Computed values

According to r²SCAN, Co₅RhAl₆ (space group #65) has a plasma energy of 3.56 eV, a Fermi velocity vF (rms) of 5.58 ×10⁵ m/s, a bulk resistivity × electron mean free path of 24.2 ×10⁻¹⁶ Ω m², a minimum plasma energy ħω_p of 2.93 eV, a maximum plasma frequency of 3.86 eV and a resistivity–mean free path product along the best axis of 20.9 ×10⁻¹⁶ Ω m².

According to r²SCAN, V₂Ru₃Si₂ (space group #160) has a plasma energy of 0.31 eV, a Fermi velocity vF (rms) of 1.62 ×10⁵ m/s, a bulk resistivity × electron mean free path of 878 ×10⁻¹⁶ Ω m², a minimum plasma energy ħω_p of 0.28 eV, a maximum plasma frequency of 0.33 eV and a resistivity–mean free path product along the best axis of 774 ×10⁻¹⁶ Ω m².

According to r²SCAN, Ca₂Pd₆B (space group #225) has a plasma energy of 4.06 eV, a Fermi velocity vF (rms) of 6.75 ×10⁵ m/s and a bulk resistivity × electron mean free path of 21.2 ×10⁻¹⁶ Ω m².

At the r²SCAN level, SrNi₆Ge₄ (space group #187) shows a plasma energy of 3.02 eV, a Fermi velocity vF (rms) of 3.07 ×10⁵ m/s, a bulk resistivity × electron mean free path of 18.4 ×10⁻¹⁶ Ω m², a minimum plasma energy ħω_p of 2.55 eV, a maximum plasma frequency of 3.79 eV and a resistivity–mean free path product along the best axis of 12.5 ×10⁻¹⁶ Ω m².

At the r²SCAN level, NiZn₂ (space group #123) shows a plasma energy of 6.77 eV, a Fermi velocity vF (rms) of 8.95 ×10⁵ m/s, a bulk resistivity × electron mean free path of 9.96 ×10⁻¹⁶ Ω m², a minimum plasma energy ħω_p of 5.49 eV, a maximum plasma frequency of 7.33 eV and a resistivity–mean free path product along the best axis of 8.50 ×10⁻¹⁶ Ω m².

According to r2SCAN+rVV10, Pa₂Se₄Br (space group #46) has a plasma energy of 0.31 eV, a Fermi velocity vF (rms) of 0.75 ×10⁵ m/s, a bulk resistivity × electron mean free path of 427 ×10⁻¹⁶ Ω m², a minimum plasma energy ħω_p of 0.20 eV, a maximum plasma frequency of 0.42 eV and a resistivity–mean free path product along the best axis of 296 ×10⁻¹⁶ Ω m².

According to r²SCAN, Ta₅Mo (space group #12) has a plasma energy of 6.74 eV, a Fermi velocity vF (rms) of 5.43 ×10⁵ m/s, a bulk resistivity × electron mean free path of 6.13 ×10⁻¹⁶ Ω m², a minimum plasma energy ħω_p of 5.21 eV, a maximum plasma frequency of 7.63 eV and a resistivity–mean free path product along the best axis of 4.66 ×10⁻¹⁶ Ω m².

At the r²SCAN level, ErMn2 (space group P63/mmc) shows a plasma energy of 1.04 eV, a Fermi velocity vF (rms) of 1.05 ×10⁵ m/s, a bulk resistivity × electron mean free path of 51.2 ×10⁻¹⁶ Ω m², a minimum plasma energy ħω_p of 0.98 eV, a maximum plasma frequency of 1.07 eV and a resistivity–mean free path product along the best axis of 49.5 ×10⁻¹⁶ Ω m².